DFT results

amorphous SiO₂ with 4.1×10¹⁴ OH/cm², reaction Mo(PhEt)2 → Mo(PhEt)* + PhEt (Mo(PhEt)2 = bis(ethylbenzene)molybdenum), 1.45 nm² supercell, gas pressure 10 Pa by transition-state theory on HSE06-D3(BJ)//r²SCAN+rVV10 (remark: r2SCAN+rVV10 missed its lab check on sticking probabilities; a lower path may exist; from a constrained structure, not a true saddle; one patch of a glass that a learned potential made; the slab has a lower form; with estimated vibrations) → decadic logarithm of the rate coefficient in s⁻¹ for reaction out of the adsorbed state at 250 °C -11.2
β-N₄Si₃, Re replacing Si, total magnetic moment 0 μB for q = -1 and 1 μB for q = -2, metastable configuration at q = -2 by DFT-r2SCAN (remark: one charge is never the lowest (negative U); such values missed their lab check) → Franck–Condon relaxation energy in charge state -1 after a vertical transition from charge state -2 0.99 eV, Huang–Rhys S of the final charge state -1 after a vertical transition at the geometry of charge state -2 36, effective phonon energy at charge -1, -1/-2 configuration coordinate 23 meV, Franck–Condon relaxation energy in charge state -2 after a vertical transition from charge state -1 0.75 eV, Huang–Rhys S of the final charge state -2 after a vertical transition at the geometry of charge state -1 27, effective phonon energy at charge -2, -1/-2 configuration coordinate 21 meV
amorphous GeO2, reaction Ge-O + HF → Ge-F + H-O of one molecule with one Ge-O bond, at one 1.76 Å bond picked as typical, with the attacked Ge bonded to O at 1.75, O at 1.76, O at 1.77 and O at 1.77 Å, and the leaving O to 2 Ge at an angle of 126° to the bond by PBE0-D3(BJ) on r²SCAN+rVV10 geometries (remark: barely checked against measurements; a learned potential made the glass; probably about 0.2 eV too low, to judge by coupled cluster on molecules; the attacked bond doesn't fully break) → energy of the transition state with respect to the separated reactants (free molecule and glass) 0.65 eV, activation energy relative to the molecule's lowest-energy state next to the bond 1.09 eV
bare (110)-oriented molybdenum surface, C atom (bonded to H and 2 C, and to Mo of the surface; C-C 1.43 to 1.45 Å, C-surface Mo 2.58 Å) of intact adsorbed aniline, θ = 0.89 nm⁻² by r²SCAN ΔSCF on r²SCAN+rVV10 geometries (remark: its lab check passed, but had no case like this) → C 1s binding energy (referenced to the Fermi level, calibrated to one measured line) 284.63 eV
reaction Rh(Me-amd)* → Rh* + Me-amd* on Al/Rh-terminated RhAl(110), Me-amd: N,N'-dimethylacetamidinate by rev-vdW-DF2 (remark: this method puts whole depositions too far uphill) → reaction energy for separately adsorbed reactants and products -0.09 eV
the gas-phase reaction Pt(EtCp)2 → Pt(EtCp) + EtCp by ωB97M-V//PBE0-D3(BJ) (remark: not checked against measurements) → bond-breaking enthalpy at 298 K 333.7 kJ mol⁻¹, ΔG (298 K, 1 bar) 267 kJ mol⁻¹, ΔG (500 K, 1 bar) 219 kJ mol⁻¹, ΔG (700 K, 1 bar) 172 kJ mol⁻¹
the gas-phase reaction Hdmap → CH3N(CH3)CH2CHCH2 + H2O, Hdmap: 1-dimethylamino-2-propanol by transition-state theory on CCSD(T)//PBE0-D3(BJ) with Lindemann falloff (remark: the same calculation in ωB97M-V missed its lab check on main-group rates) → common logarithm of the gas-phase rate coefficient in s⁻¹ at 300 °C, N₂ pressure 100 Pa -12.2
interstitial P in the subsurface of Si-terminated CoSi₂(111), P in its lowest-energy position at depths up to 2.58 Å, 2.0 atoms nm⁻² by r²SCAN+rVV10 on rescaled rev-vdW-DF2 geometries (remark: the same calculation in rev-vdW-DF2 missed its lab check on pure metals; the thin clean slab is slightly more stable with its upper planes slid; metastable, as a structure with a displaced host atom lies over 1 eV lower) → P absorption energy E_abs referenced to gas-phase PH₃ − 3/2 H₂ (negative values are exothermic) 2.97 eV, relative energy (on-surface phosphorus taken as zero) 3.51 eV
Ca_Hf–V_O complex at the 180° (010) domain wall in orthorhombic Pca2_1 Hf₀.₅Zr₀.₅O₂, with the tetragonal pattern reversed and the polar layers in register, which is locally Pbca, cations ordered in planes that alternate along c, charge 0, defect at (0, 0, 0) and (0.25, -0.25, 0.25) of the non-polar parent's cell, 3-fold O site, one defect per 53 Å² of wall by PBEsol on r²SCAN+rVV10 geometries (remark: not checked against measurements) → energy of attraction between the defect and the domain wall (negative if they repel) 0.084 eV, magnitude of the defect energy difference between the two domains 0.000 eV
fluorinated (1̄11) surface of monoclinic HfO₂ with 18.3 F atoms per nm², Hf atom (in HfI3; bonded to 3 I, and to 3 F of the surface) of reacted HfI4 (split into HfI3 (on F) and I (on Hf)), θ = 0.76 nm⁻² by r²SCAN ΔSCF on r²SCAN+rVV10 geometries (remark: its lab check passed, but had no case like this; the surface is metastable, as it has a lower form; its calibration, in a metal, may not carry over; other products may be lower; less sure for a transition metal in a compound) → Hf 4f7/2 BE (vs. E_vac of the adsorbate-free surface, one-point calibration to experiment) 23.07 eV
Hf(NMe2)4 adsorbed on bare Al(111), coverage 0.91 per nm², intact by rev-vdW-DF2 → shortest bond length between an N atom of the adsorbate and an Al atom of the surface 1.99 Å
amorphous In-Ga mixed oxide with a molar In-to-Ga ratio of 1:5, O atom (bonded to 1 In and 2 Ga; 3.37 Å from the defect) at an O vacancy (charge +2; the missing O was bonded to 1 In and 2 Ga; nearest metals Ga at 2.0 Å, In at 2.4 Å, Ga at 2.5 Å, Ga at 3.4 Å and Ga at 3.7 Å) by DFT-r2SCAN (remark: such values missed their lab check; a learned potential made the glass; the structure isn't a minimum in HSE06; includes a lasting rearrangement of the glass) → electric quadrupole coupling constant C_Q of the O-17 nucleus 5.57 MHz, quadrupolar asymmetry parameter ηQ 0.12
NbSi₂ in P6₂22, no. 180, Co replacing Si by PBEsol + defect scattering theory (remark: not checked against measurements; the functionals differ widely) → direction-averaged residual resistivity per atomic percent in the dilute limit 75.5 μΩ cm per at.%
In-Ga-Zn oxide (amorphous, 1:3:6 metal atomic ratio), Zn atom (neighbours O at 1.92, 1.96, 1.97 and 1.98 Å; nearest metal Zn at 2.97 Å; 4.26 Å from the defect) at interstitial H (charge 0; as H on metal; nearest metals Ga at 1.8 Å, Ga at 2.5 Å, Zn at 2.7 Å, Zn at 3.1 Å and Zn at 3.3 Å) by DFT-r2SCAN (remark: a learned potential made the glass; the isotropic part lacks core polarization; this form is never the stable one in HSE06) → A_iso(⁶⁷Zn) -10.6 MHz, smallest-magnitude principal component of the zinc-67 hyperfine interaction -4.7 MHz, ⁶⁷Zn hyperfine coupling Ayy (intermediate-magnitude principal value) -12.1 MHz, ⁶⁷Zn hyperfine tensor eigenvalue of greatest magnitude -15.1 MHz
the gas-phase dissociative ionization e⁻ + AsF3 → AsF2⁺ + F + 2 e⁻ by PBE0-D3(BJ)//ωB97X-D3(BJ) (remark: not checked against measurements) → thermochemical threshold at 0 K 13.98 eV
amorphous AlOF, reaction AlI2* + F* + HI(g) → AlI3* + HF(g) at a top Al atom (originally bonded to 4 F and 2 O), reconstructed surface, 1.39 nm² cell by HSE06-D3(BJ)//r²SCAN+rVV10 (remark: not checked against measurements; a state may be metastable; one site of one small amorphous model) → reaction energy of ligand uptake 1.26 eV
an adlayer of CHC on Rh(111), 1.01 nm² cell by rev-vdW-DF2 (remark: the surface itself rearranges) → electron work function at a surface coverage of 9.9 nm⁻² 3.72 eV, average net Bader charge on each adsorbate at 9.9 nm^-2 -0.39 e
a-Si₂N₂O surface with 1.7 NH₂ nm⁻², 3.4 OH nm⁻² and 3.4 NH nm⁻², SnCl4 adsorbed, supercell area of 1.18 nm² by HSE06-D3(BJ)//r²SCAN+rVV10 (remark: not checked against measurements; one patch of a glass that a learned potential made; the slab has a lower form) → adsorption energy for molecular (undissociated) adsorption, negative if favorable -1.36 eV
Cu (111), bare, reaction SiH2I2 → SiH2I* + I*, supercell area of 0.88 nm² by r²SCAN+rVV10 (remark: not checked against measurements) → ΔE_rxn (separated reactants → adsorbed products) -2.66 eV
Cu + Cd system (two neutral atoms in free space), μ < 0 if Cd is δ−, lowest-energy electronic solution found by scalar-relativistic r²SCAN → dipole moment at a separation of 1.3 Å 0.37 D, dipole moment at a separation of 1.4 Å 0.40 D, dipole moment at a separation of 1.5 Å 0.42 D, dipole moment at a separation of 1.6 Å 0.43 D, dipole moment at a separation of 1.8 Å 0.45 D, dipole moment at a separation of 2 Å 0.51 D
bare Ir(111), I atom (bonded to 3 Ir of the surface; one of 2 alike) of reacted SiH2I2 (split into SiH (on Ir), H (on Ir) and 2 × I (on Ir)), coverage 0.98 per nm² by PBEsol ΔSCF on r²SCAN+rVV10 geometries (remark: its lab check passed, but had no case like this; other products may be lower) → I 3d5/2 binding energy (referenced to the Fermi level, calibrated to one measured line) 619.94 eV
HfO₂ (polar orthorhombic Pca2₁) doped with Tb on 12.5% of the cation sublattice and charge-balanced by vacancies on 3.12% of O sites, fully relaxed, single Hf₂₈Tb₄O₆₂ SQS by r²SCAN+rVV10 (remark: not checked against measurements) → BH 210 GPa, Hill-averaged shear modulus 92 GPa
one Zr atom on free-standing monolayer 1H-MoSe2 with two Se vacancies, one in each face and as close as they can be, where it lands by r²SCAN+rVV10 → electrons lost by Zr according to Bader charge analysis 1.25 e, Hirshfeld magnetic moment of Zr 0.00 μB, net spin moment 0 μB, shortest Zr–Mo interatomic distance 2.66 Å
gas-phase reaction Al(CH3)2Br → Al(CH3)Br + CH3 by a collision-limit estimate on ωB97M-V//PBE0-D3(BJ) with Lindemann falloff (remark: not checked against measurements) → log10 of the upper limit to the rate constant in s⁻¹ at 300 °C in 100 Pa of N₂ -14.2
LuOs2Si2 in I4/mmm by r²SCAN + SOC + Boltzmann transport (remark: the same calculation in r2SCAN missed its lab check) → electrical resistivity due to phonon scattering at 373 K, current along a 35.1 μΩ cm, ρc(373 K), phonon-limited 28.6 μΩ cm, orientationally averaged phonon-limited resistivity at 373 K 32.7 μΩ cm
3C-CSi, Mo replacing C, q = +2, with off-site relaxation of the molybdenum atom by DFT-r2SCAN → distance of the molybdenum atom from its nominal lattice position 0.94 Å
interstitial Na in amorphous Ta₃N₅, in charge state +1, EF = (E_VBM + E_CBM)/2, averaged over the most favourable site per cell by r²SCAN+rVV10 on r²SCAN geometries (remark: not checked against measurements; a learned potential made the glass) → incorporation energy with respect to bulk Na -2.73 eV, solution energy relative to a free sodium atom -3.87 eV
CW in P6̄m2, no. 187, S randomly substituted for C, defect-to-lattice-site ratio 2.9:100, corresponding to 6% of the carbon positions by DFT-PBEsol → root-mean-square displacement of atoms from their ideal lattice positions 0.04 Å, largest principal strain against the perfect crystal at equal volume (in any cell, uncertain by up to 2 points) 0.1 %
single In atom on free-standing monolayer 1H-TaS₂ with a single Ta vacancy by RPBE on rev-vdW-DF2 geometries (remark: not checked against measurements; the highest hop lies on one face, not in the crossing) → permeation barrier across the sheet, referenced to the lowest-energy site 1.68 eV
gaseous Sn(SiH3)3, name: tris(silyl)tin by CCSD(T)//ωB97X-D3(BJ) (remark: not checked against measurements) → first vertical ionization energy 7.46 eV, adiabatic IE 6.82 eV, EA_v 1.81 eV, EA_ad 2.61 eV, E(neutral) − E(anion) at the anion's equilibrium geometry 3.38 eV
substitutional F_O in the a-SiO₂-based stack between TiN(001) electrodes, O excess 1.7 nm⁻², 2.0 Å from the outermost electrode layer at interface 1, site with 2 Si + 1 Ti nearest neighbours, areal density 8.6×10¹³ cm⁻² by DFT-HSE06 (remark: one site in one model; only its sign was checked against measurements) → ΔΦe, positive for increasing effective work function 0.15 eV
wurtzite OZn, pair made of a H interstitial defect and a vacant O site, total magnetic moment 0 μB for q = +3 and 1 μB for q = +2, metastable configuration at q = +3 by HISS (remark: one charge is never the lowest (negative U); the pair isn't bound at some charges; from an extrapolated curve; such values missed their lab check) → Franck–Condon relaxation energy in charge state +2 after a vertical transition from charge state +3 1.19 eV